wurtzite gallium mononitride (No. 186), Ca–S defect pair (Ca_Ga–S_N), charge 0, C3v symmetry
functional: HSE06 at r²SCAN's lattice
mean separation of the defect's sulfur atom from 3 neighbouring gallium atoms: 2.225 angstrom

zinc blende gallium monoarsenide (No. 216), Ga–S defect pair (Ga_As–S_As), charge -1, Cs symmetry
functional: PBEsol at r²SCAN's lattice
mean bond length d_S–Ga from the defect S to its 3 nearest Ga atoms (64-atom host supercell, 1×1×1 k-mesh): 2.453 angstrom